Simulation summary

compound & space group & case & theory & remark & result & lab value \\
\hline
hexagonal NTi & P6$_3$/mmc & neutral C interstitial defect (C$_{i}$), 36 atoms/cell & SCAN & - & electronic DOS in a window of about ±0.4 eV centered on the Fermi energy 0.330 states/eV per atom & - \\
tetragonal I$_2$Li$_4$PbSe$_2$ & P4/mmm & neutral Pb-on-I antisite defect (Pb$_{I}$) (4-fold site), 36 atoms/cell & PBE & - & mean radial displacement of the defect's first coordination shell (positive outward) -0.077 Å; largest displacement of a host atom 0.151 Å & - \\
tetragonal NiRu & P4/mmm & (101) surface plane, 8.5 Å thick layer & PBE & - & vacuum work function 5.13 eV & - \\
bcc Fe & Im-3m & (001) surface, 11.2 Å film & EAM (force field) & - & specific surface energy 1.79 J m⁻² & Fe (bcc, Im-3m): mean surface energy = 2.1 J/m² \\
trigonal S$_4$SnTi & P3m1 & Ga substitutional on Sn (Ga$_{Sn}$), 1/4 substitution & SevenNet-l3i5+D3(BJ) (machine-learned potential) & - & substitution energy E$_{sub}$ 0.08 eV & - \\
tetragonal AlMn$_2$Zn & P4/mmm & (110) surface plane, 7.7 Å thick layer & revPBE & - & vacuum work function 3.97 eV & - \\
orthorhombic ordered W$_{0.75}$Mo$_{0.25}$Se$_2$ & Pmm2 & neutral W monovacancy (V$_{W}$) (site 2 of 3), 24 atoms/cell & PBE & doubtful: the moment doesn't fit the electron count, so bands are partly filled on this k-mesh & calculated ε(lowest unoccupied) − ε(highest occupied) 0.000 eV & - \\
orthorhombic ordered Sc$_{0.75}$In$_{0.25}$N & Cmmm & Ge substitutional on N (Ge$_{N}$) (next to 2 In and 4 Sc), 1/16 substitution & r2SCAN & doubtful: the moment doesn't fit the electron count, so bands are partly filled on this k-mesh & total spin moment per cell 0.562 Bohr magnetons; largest on-site spin moment 0.102 Bohr magnetons & - \\
monoclinic O$_5$ScSiY & C2 & neutral Y self-interstitial (Y$_{i}$), 32-atom host supercell, chemical potentials taken from the elemental phases & vdW-DF2 & doubtful: it includes the strain energy of another functional's geometry & energy of formation 4.56 eV & - \\
NaReO4 & I41/a & - & r2SCAN & - & unit cell dimension a 5.335 Å; unit cell dimension c 11.58 Å & a = 5.373, c = 11.763 Å (tetragonal) \\
CaNiH3 & R-3m & Cd substituting for Ca, 1 in 7 & LDA & doubtful: it includes the strain energy of another functional's geometry & substitution energy E$_{sub}$ 2.76 eV & - \\
hexagonal ordered Sc$_{0.5}$Al$_{0.5}$N & P$\bar{6}$m2 & (11$\bar{2}$0) surface plane, 5.2 Å thick layer & PBE & - & ionization energy 3.56 eV & - \\
GdCoNi₄ intermetallic & No. 65 & - & PBEsol & - & Ni–neighbour distance averaged over the 6 closest atoms 2.405 Å & - \\
trigonal Pd$_2$Si & P31m & neutral H interstitial defect (H$_{i}$), supercell of 27 atoms, under silicon-rich conditions & PET-OMat-S (machine-learned potential) & - & energy of formation 0.74 eV & - \\
Co4HfZrSi4 & Cmmm & - & LDA & - & electronic DOS in a window of about ±0.4 eV centered on the Fermi energy 0.598 states/eV per atom & - \\
orthorhombic CMo$_2$ & - & (001) surface plane, 10.4 Å thick layer & revPBE & doubtful: it includes the strain energy of another functional's geometry & specific surface energy 3.12 J m⁻² & - \\